Compound; System; Method; Remark; Segregation energy from a substitutional site in bulk W (negative if bound) [eV]
Mg at the Σ3 (112)[1-10] symmetric tilt grain boundary in bcc W; substituting on the most compressed W site, one solute atom per 0.74 nm²; r2SCAN meta-GGA; this method missed its lab check; 0.15